Computed values

Q: What does r2SCAN meta-GGA give for Cu1 F4 O2 Sr3 (No. 123)?
A: The cell volume per atom is 14.8 A^3/atom.

Task: estimate the r2SCAN meta-GGA result for Hf5 Mo1 Si4 (No. 83).
Answer: cell volume per atom 17.2 A^3/atom